Computed values

WC gives MgYZn2In (I-4m2) a density of states within about 0.2 eV of the Fermi energy of 0.484 states/eV per atom. r²SCAN gives the cobalt bismuth sulfide CoBiS (Pmn21) (+2.25% biaxial strain in the (010) plane, other dimensions held) a density of states within about 0.2 eV of the Fermi energy of 0.254 states/eV per atom, a strain energy per atom of 13.39 meV/atom and a mean in-plane stress σ_∥ (positive = tensile) of 4.982 GPa. HSE gives MnP-type WP (Pnma) (+1.5% biaxial strain in the (001) plane) a density of states within about 0.2 eV of the Fermi energy of 0.275 states/eV per atom, a strain energy per atom of 6.766 meV/atom and a mean in-plane stress σ_∥ (positive = tensile) of 5.069 GPa. vdW-DF-cx predicts that the copper nickel lead oxide Cu2NiPbO4 (P2/m) (on the lattice of Cu2NiSnO4) has a density of states within about 0.2 eV of the Fermi energy of 0.152 states/eV per atom, a spin polarization near E_F of 78.35 % and a largest on-site spin moment of 1.447 Bohr magnetons. WC predicts that the Sn-Ag-In compound SnAgIn (P4/nmm) has a density of states within about 0.2 eV of the Fermi energy of 0.354 states/eV per atom. r2SCAN+SOC gives NiAsTe (P3m1) a density of states within about 0.2 eV of the Fermi energy of 0.403 states/eV per atom. HSE predicts that the lanthanum hafnium zirconium germanide La2HfZrGe2 (Immm) has a density of states within about 0.2 eV of the Fermi energy of 1.002 states/eV per atom, an arithmetic mean of the Voigt and Reuss shear moduli of 20.20 GPa, an aggregate Young's modulus Y (VRH) of 55.20 GPa, a Poisson's ratio from the Hill-averaged bulk and shear moduli of 0.366, a v_L (polycrystal) of 3.563 km/s and a polycrystalline shear wave velocity of 1.638 km/s. HSE gives the indium telluride In2Te (R-3m) (at 8 GPa) a density of states within about 0.2 eV of the Fermi energy of 0.322 states/eV per atom. OFR2 gives the strontium lanthanum silver antimonide SrLaAg2Sb2 (P-3m1) a density of states within about 0.2 eV of the Fermi energy of 0.375 states/eV per atom. r2SCAN+rVV10 gives the Ta-Ti-Cr-Ru compound TaTiCrRu (P4mm) a density of states within about 0.2 eV of the Fermi energy of 0.503 states/eV per atom, a ⟨v_F⟩ of 4.546 10⁵ m/s, a spin polarization near E_F of -54.98 % and a largest on-site spin moment of 1.319 Bohr magnetons. r2SCAN+D3(BJ) predicts that Sn3S2Se2Te2 (P3m1) (on the lattice of Pt3S2Se2Te2) has a density of states within about 0.2 eV of the Fermi energy of 0.211 states/eV per atom. HISS predicts that SrPtAl2 (R-3m) has a density of states within about 0.2 eV of the Fermi energy of 0.534 states/eV per atom and a ⟨v_F⟩ of 4.570 10⁵ m/s. r²SCAN predicts that the Pt-Zn compound PtZn2 (P-3m1) (on the lattice of PtAu2) has a density of states within about 0.2 eV of the Fermi energy of 0.443 states/eV per atom and a ⟨v_F⟩ of 7.600 10⁵ m/s. r²SCAN predicts that trigonal BaSi2 (+1.5% biaxial strain in the (0001) plane, other dimensions held) has a density of states within about 0.2 eV of the Fermi energy of 0.288 states/eV per atom, a ⟨v_F⟩ of 5.592 10⁵ m/s, a direction-averaged Drude plasma frequency of 3.267 eV, an ab-plane unscreened plasma frequency of 3.525 eV, a c-axis Drude plasma frequency of 2.675 eV and a direction-averaged ρλ of 29.96 10⁻¹⁶ Ω m². LDA predicts that TaIr (P4/mmm) has a density of states within about 0.2 eV of the Fermi energy of 0.701 states/eV per atom, a ⟨v_F⟩ of 6.674 10⁵ m/s, an arithmetic mean of the Voigt and Reuss shear moduli of 125.7 GPa, an aggregate Young's modulus Y (VRH) of 333.9 GPa, an elastic stiffness constant C11 of 518.3 GPa and an elastic stiffness constant C12 of 178.9 GPa. r²SCAN gives the ruthenium germanide Ru5Ge (P-3m1) (on the lattice of Fe5Ge) a density of states within about 0.2 eV of the Fermi energy of 0.912 states/eV per atom. mBEEF gives the Hf-Ta-Ni compound Hf3TaNi2 (Fmm2) a density of states within about 0.2 eV of the Fermi energy of 0.853 states/eV per atom. TASK gives Ag2PbS2Te (Imm2) a density of states within about 0.2 eV of the Fermi energy of 0.063 states/eV per atom. GGA-PBEsol gives the barium rhodium cobalt phosphide BaRhCoP2 (I-4m2) a density of states within about 0.2 eV of the Fermi energy of 0.795 states/eV per atom, an arithmetic mean of the Voigt and Reuss shear moduli of 53.58 GPa, an aggregate Young's modulus Y (VRH) of 135.3 GPa, an elastic stiffness constant C11 of 177.2 GPa, an elastic stiffness constant C12 of 61.09 GPa and an elastic stiffness constant C13 of 64.63 GPa. SCAN+rVV10 predicts that the Mg-Hf-Zr-Rh compound Mg2HfZrRh4 (P4/mmm) has a density of states within about 0.2 eV of the Fermi energy of 0.215 states/eV per atom. PBEsol+D3 gives the magnesium silver indium silicide MgAgInSi (Cm) a density of states within about 0.2 eV of the Fermi energy of 0.336 states/eV per atom and a ⟨v_F⟩ of 5.909 10⁵ m/s. HISS+SOC gives the mercury tin selenide HgSnSe (Cmme) (-2% biaxial strain in the (001) plane) a density of states within about 0.2 eV of the Fermi energy of 0.109 states/eV per atom. GGA-PBEsol gives the barium nickel zinc arsenide Ba2NiZnAs2 (P-6m2) a density of states within about 0.2 eV of the Fermi energy of 0.599 states/eV per atom, an arithmetic mean of the Voigt and Reuss shear moduli of 32.15 GPa, an aggregate Young's modulus Y (VRH) of 80.64 GPa, an elastic stiffness constant C11 of 108.6 GPa, an elastic stiffness constant C12 of 42.83 GPa and an elastic stiffness constant C13 of 29.15 GPa. HSE predicts that Al3Ga2N4As (R3m) has a density of states within about 0.2 eV of the Fermi energy of 0.091 states/eV per atom. GGA-PBEsol predicts that the Y-Ru-In compound Y3Ru2In (P4/mmm) (+2% biaxial strain in the (110) plane) has a density of states within about 0.2 eV of the Fermi energy of 0.536 states/eV per atom, a strain energy per atom of 6.250 meV/atom and a mean in-plane stress σ_∥ (positive = tensile) of 2.243 GPa. LDA gives the zirconium niobium arsenide ZrNbAs2 (P-6m2) a density of states within about 0.2 eV of the Fermi energy of 0.556 states/eV per atom. r²SCAN gives the Mg-Hf-Bi compound MgHfBi (P4/nmm) a density of states within about 0.2 eV of the Fermi energy of 0.308 states/eV per atom. optB88-vdW predicts that the lanthanum zinc phosphide LaZn2P2 (I4/mmm) has a density of states within about 0.2 eV of the Fermi energy of 0.292 states/eV per atom. LDA gives La2SbSe (P4/mmm) a density of states within about 0.2 eV of the Fermi energy of 0.372 states/eV per atom, a ⟨v_F⟩ of 7.079 10⁵ m/s, an arithmetic mean of the Voigt and Reuss shear moduli of 38.16 GPa, an aggregate Young's modulus Y (VRH) of 97.05 GPa, an elastic stiffness constant C11 of 118.2 GPa and an elastic stiffness constant C12 of 75.61 GPa. LDA predicts that Hf3CB2 (I4/mmm) has a density of states within about 0.2 eV of the Fermi energy of 0.417 states/eV per atom. WC gives L12-ordered Au3Cu (-4.5% uniaxial strain along [111]) (remark: doubtful) a density of states within about 0.2 eV of the Fermi energy of 0.292 states/eV per atom, a ⟨v_F⟩ of 9.050 10⁵ m/s and a strain energy per atom of 12.35 meV/atom. LDA gives the titanium carbide Ti4C3 (R3m) (on the lattice of Mo4C3) a density of states within about 0.2 eV of the Fermi energy of 0.451 states/eV per atom.